First-principles data

With harmonic transition-state theory on optB88-vdW//rev-vdW-DF2, we obtain for Hf(CH3)2* dissociation into Hf(CH3)* + CH3* on the silicon-terminated (210) surface of HfSi (b < c < a setting) (remark: the same calculation in rev-vdW-DF2 missed its lab check on barriers) a log10 of the forward rate constant in s⁻¹ (200 °C) of -2.1, a log10 of the forward rate constant in s⁻¹ (300 °C) of 0.5, a log10 of the forward rate constant in s⁻¹ (400 °C) of 2.3 and a log10 of the backward rate constant in s⁻¹ (300 °C, per site at unit coverages) of 10.6.
With PBEsol on r2SCAN+rVV10 geometries, we obtain for a free-standing (001) slab of polar orthorhombic (Pca21) Hf0.5Zr0.5O2 with 6 cation layers (polar axis c, Hf and Zr in alternate planes, 1×2 cell, with 2 × (OH⁻ added on the positive face and H⁺ added on the negative face), doped with 1 Y for Hf and 1 interstitial H per 53 Å² cell, dopants in the outermost cation layer at the polarization's negative face) (remark: not checked against measurements) a solution energy (taking up bixbyite Y2O3 and H2O and giving off monoclinic HfO2) of -1.573 eV per Y.
Calculations on AlN(0001), with NH2 on three in four of the top Al atoms and NH3 on the rest, after replacing 9.0 NH2 per nm² by Br (1.00 nm² cell) with r2SCAN+rVV10 (remark: a rebuilt layer, which a real surface needn't reach; the polar slab has an unscreened field) yield a lowest unoccupied level of the slab's upper half (relative to vacuum) of -3.81 eV.
Calculations on the exchange reaction TiBr4(g) + Ga(CH3)3(g) → Ti(CH3)Br3(g) + Ga(CH3)2Br(g) with PW6B95-D3(BJ)//ωB97X-D3(BJ) (remark: not checked against measurements) yield a transition-state enthalpy at 298 K (relative to the separated reactants, singlet path, step 2 of 2) of 3.6 kJ/mol.
With r2SCAN+rVV10, we obtain for the etch step (*Ge)2(*SiH)Ge• + CH3F(g) → (*Ge)2(*SiH)GeF + CH3(g) (the dangling bond taking F from CH3F) on Si0.5Ge0.5(100)(2×1) with two H per dimer (one on each atom) (in-plane cell area of 1.22 nm²) (remark: its k-points omit Γ, so the gap may be too wide; one random arrangement of the alloy) a lowest unoccupied level of the slab (after the step, with any gaseous product gone, relative to vacuum) of -3.73 eV.
With r2SCAN on r2SCAN+rVV10 geometries, we obtain for a surface O atom (bonded to H and Zn, and to Zn of the adsorbate; donating an H bond to O; 0.6 Å above the adsorbate-free surface's top heavy atom) beside the adsorbed product of the step O-ZnEt* + H2O2 → O-Zn(OEt)* + H2O (earlier: ZnEt2 binds at O-H and loses Et as C2H6) on (0001)-oriented wurtzite-phase ZnO, surface-hydroxylated to 5.6 bridging OH groups/nm² (surface concentration Γ = 0.92 nm⁻²) (remark: the slab has an unscreened polarization field; the product may have lower forms) a Bader charge of O (ground state) of -1.30 e and a Bader charge of O (with the core hole, counting its charge) of -0.82 e.
With HSE06 on r2SCAN geometries, we obtain for an O atom (neighbours Ga at 1.86 Å (which has 4 O), Ga at 1.87 Å (3 O), Ga at 1.94 Å (4 O); 3.0 Å from the defect) at an O vacancy with two H 3.0 Å away (charge +1; as H2; the missing O was bonded to 1 Ga and 2 Zn; the metals nearest to the vacant site are Ga at 1.8 Å, Zn at 2.6 Å, Zn at 2.8 Å, In at 3.1 Å and Ga at 3.7 Å) in InGaZnO4 in a low-density amorphous state at 4.75 g/cm³ (remark: a learned potential made the glass; the structure isn't a minimum in HSE06; this form is never the stable one in HSE06) a net s spin on the atom (in its PAW sphere) of 0.005 electrons and a net p spin on the atom (in its PAW sphere) of 0.053 electrons.
Calculations on the As–Sb complex (As_{Si}–Sb_{Si}) in Si (net magnetization 0 μB (q = +2), 1 μB (q = +1)) with HSE06 (remark: the pair isn't bound at some charges) yield a transition level above valence band (+2/+1) of 0.78 eV and a transition level below conduction band (+2/+1) of 0.36 eV.
Calculations on the Ca–N complex (Ca_{Y}–N_{O}) in cubic Y2O3 (ground-state configuration in each charge state) with DD-r2SCAN (remark: the supercell may bias an open shell's anisotropy; not checked against measurements) yield a lowest principal value of the elastic dipole (positive if it expands the crystal) (charge +2, Fermi level at the valence band top) of 3.1 eV, a middle principal value of the elastic dipole (positive if it expands the crystal) (charge +2, Fermi level at the valence band top) of 9.6 eV and a highest principal value of the elastic dipole (positive if it expands the crystal) (charge +2, Fermi level at the valence band top) of 11.8 eV.
Calculations on an O atom (bonded to 2 In and 1 Zn; 3.81 Å from the defect) at interstitial H (charge -1; as a hydroxyl; nearest metals Zn at 2.3 Å, Zn at 2.4 Å, Zn at 2.4 Å, In at 2.7 Å and Zn at 2.8 Å) in amorphous In-Zn oxide (In:Zn = 1:3) with r2SCAN (remark: such values missed their lab check; a learned potential made the glass; it may ionize in a larger cell; metals trap two of the electrons, and in HSE06 such forms are almost never as stable as charge +1; includes a lasting rearrangement of the glass) yield a quadrupole coupling C_Q of ¹⁷O of -3.93 MHz and a field-gradient asymmetry η of 0.89.
With HSE06, we obtain for N on the Ga site in GaN (charge -2, spin 1, about C1 symmetry, nucleus: N with 1 N at 1.27 Å and 1 Ga at 1.91 Å, part of the defect and with the most spin) (remark: the state is in doubt; the ground state is unsure) a principal ¹⁴N hyperfine value (smallest in size) of 5.09 MHz, a principal ¹⁴N hyperfine value (middle in size) of 40.0 MHz, a principal ¹⁴N hyperfine value (largest in size) of 59.8 MHz and a core-polarization part of the isotropic ¹⁴N hyperfine coupling of -28.4 MHz.
With optB86b-vdW on r2SCAN geometries, we obtain for Bi on the N site in TiN [Fm-3m] (remark: not checked against measurements) a solution energy (against bulk Bi and N2) of 12.75 eV.